Simulation summary

harmonic transition-state theory on optB88-vdW//rev-vdW-DF2 run on surface reaction CHNH* → CNH* + H* on the Al-terminated γ-TiAl(110) surface (remark: the same calculation in rev-vdW-DF2 missed its lab check on barriers) finished: 200 °C forward rate constant, log10(k/s⁻¹) = 11.2, 300 °C forward rate constant, log10(k/s⁻¹) = 11.6, 400 °C forward rate constant, log10(k/s⁻¹) = 11.9, log10 of the site-normalized backward rate constant in s⁻¹ at unit coverages, 300 °C = 7.6
scalar-relativistic r2SCAN run on two-atom system of uncharged Ar and Nb in free space, lowest electronic state found, spin-unrestricted finished: expectation value of S² at a separation of 0.6 Å = 3.75, expectation value of S² at a separation of 0.7 Å = 0.75, expectation value of S² at a separation of 0.8 Å = 3.76, expectation value of S² at a separation of 0.9 Å = 3.76, expectation value of S² at a separation of 1 Å = 0.76, expectation value of S² at a separation of 1.1 Å = 8.75
rev-vdW-DF2//r2SCAN+rVV10 run on (110)-oriented silicon terminated with one hydrogen per topmost surface atom, reaction PH2(tBu) → PH(tBu)* + H* (opening one of the surface's Si-Si bonds; PH2(tBu) = (tert-butyl)phosphine), 1.25 nm² cell (remark: not checked against measurements) finished: ΔE_rxn (separated reactants → adsorbed products) = 0.11 eV
HSE06-D3(BJ)//r2SCAN+rVV10 run on amorphous SiO2 with 4.1 OH per nm², reaction O-H* + Hf(OtBu)4 → O-Hf(OtBu)3* + tBuOH (Hf(OtBu)4 = tetrakis(tert-butoxo)hafnium) at a full inhibitor layer of butylphosphonic acid (bound by BuPO3H2 + OH* → PC4H10O3* + H2O; 3.4 per nm²), 1.45 nm² cell (remark: not checked against measurements; crowded by its periodic images; from a constrained structure, not a true saddle; one patch of a glass that a learned potential made; other bonds change too; the slab has a lower form) finished: ETS − EIS, with the adsorbed state as initial state (IS) = 7.51 eV
rev-vdW-DF2 run on elementary step CH3NCH2* → CH3NCH* + H* at the Al/Sc-terminated (111) surface of Al3Sc finished: length of the breaking C-H bond in the transition state = 1.62 angstrom, magnitude of the imaginary vibrational wavenumber at the saddle point, slab kept rigid = 858 cm^-1, Bader charge on the adsorbate in the transition state (net) = -1.75 e, ZPE correction to Ea,fwd = -0.13 eV
HSE06 ΔSCF on r2SCAN geometries run on amorphous ternary oxide containing indium and zinc in a mole ratio of 1 to 1, metal with a share of the trapped electrons at an O vacancy (charge 0) (remark: not checked against measurements; a learned potential made the glass; some sites may ionize in a larger cell; some sites aren't minima in HSE06; some sites include a lasting rearrangement of the glass) finished: mean In 3d core-level binding-energy shift over the 4 sites bonded to 5 O (relative to the In mean in the defect-free film) = -0.26 eV, mean Zn 2p core-level binding-energy shift over 8 Zn sites (relative to the Zn mean in the defect-free film) = 0.11 eV, lowest Zn 2p binding energy shift among 8 Zn sites with respect to the Zn average in the defect-free film = -0.23 eV, Zn 2p core-level binding energy shift relative to the Zn average in the defect-free film (maximum over 8 sites where the atom is Zn) = 0.50 eV, Zn 2p ΔBE spread (1σ over the 8 selected sites that are Zn) = 0.27 eV
LAK on r2SCAN geometries run on a-In2O3, O atom (bonded to 4 In; to 3 In without the defect; 3.36 Å from the defect) at interstitial H (charge -1; as a hydroxyl; nearest metals In at 2.2 Å, In at 2.4 Å, In at 2.5 Å, In at 3.0 Å and In at 3.4 Å) (remark: such values missed their lab check; a learned potential made the glass; it may ionize in a larger cell; metals trap two of the electrons, and in HSE06 such forms are almost never as stable as charge +1; the sign means little, as η is near 1) finished: C_Q (e²qQ/h) of ¹⁷O = 1.80 MHz
r2SCAN meta-GGA run on amorphous Ga2O3, O atom (bonded to 3 Ga; 3.63 Å from the defect) at an O vacancy holding two H (charge +2; as one H on metal and a hydroxyl; the missing O was bonded to 3 Ga; nearest metals Ga at 1.8 Å, Ga at 1.9 Å, Ga at 2.4 Å, Ga at 3.1 Å and Ga at 3.5 Å) (remark: not checked against measurements; a learned potential made the glass; without the cell's charged background, about 0.2 eV higher per unit of positive charge; with the core hole its sign may differ) finished: O 1s BE shift (initial state only) vs. mean O BE of the defect-free film = 0.54 eV, defect-induced initial-state shift in the O 1s binding energy of the same atom = 0.16 eV
HSE06-D3(BJ)//r2SCAN+rVV10 run on F/NH-terminated amorphous Si3N4 (4.3 F nm⁻², 4.3 NH nm⁻²), reaction HfCp(NMe2)3 → Hf(C5H5)(NMe2)2* + NMe2* (opening one of the surface's Si-N bonds; HfCp(NMe2)3 = (cyclopentadienyl)tris(dimethylamido)hafnium), 1.16 nm² cell (remark: not checked against measurements; its edge-sharing tetrahedra may be unusually reactive; one patch of a glass that a learned potential made; the slab has a lower form) finished: ΔE_rxn (separated reactants → adsorbed products) = -1.21 eV
r2SCAN meta-GGA run on interstitial O at the asymmetric 33.6° grain boundary (-2 -13 5)/(-3 -3 2) (Σ33) in bcc Mo, site ranked 28 of 90 from the most stable by a learned potential, 0.72 solute atoms per nm² (remark: not checked against measurements) finished: segregation energy relative to the most stable bulk Mo site (negative = bound) = -2.07 eV
r2SCAN meta-GGA run on W (space group Pm-3n), H_i defect, most stable site, H next to 4 W finished: H LVM energy (lowest of 3 modes, fixed host) = 134 meV, ħω_2 of H in the frozen host (ω1 ≤ ω2 ≤ ω3) = 170 meV, highest vibrational mode energy ħω of H (host atoms fixed) = 170 meV
r2SCAN ΔSCF on r2SCAN+rVV10 geometries run on Ru(0001) with 1 ML of H in fcc sites, N atom (in C6H18N3Sn; bonded to 2 C and Sn; one of 2 alike) of reacted Sn(NMe2)4 (split into C6H18N3Sn (on Ru) and C2H7N (with H from the slab, with no bond to the surface)), coverage 0.99 per nm² (remark: not checked against measurements; other products may be lower) finished: initial-state term of the N 1s BE shift against N bonded to 2 C and Sn in tetrakis(dimethylamido)tin(IV) vapour, after addition of the work function of the surface without the adsorbate = 0.64 eV